tetragonal MgAlGaSnAs4 (I-4, no. 82)
functional: r²SCAN
effective mass of electrons: 0.09 mₑ